[rev-vdW-DF2] InB₅As₆ [Amm2], at 1.5 GPa: mean atomic volume = 18.9 Å³/atom
[RPBE] Ge₂SbAlS₅, sheet, +0.8% biaxial strain in its plane (remark: doubtful): electron affinity (EA) = 4.03 eV
[DFT (PBEsol)] Ga4SeS3, sheet, -0.8% uniaxial strain in its plane, at right angles to a shortest lattice vector: electron effective mass = 0.23 m_0
[PET-OMAD-S (machine-learned potential)] Ge₂As₂STe₄ [Cm]: formation enthalpy = -0.03 eV/atom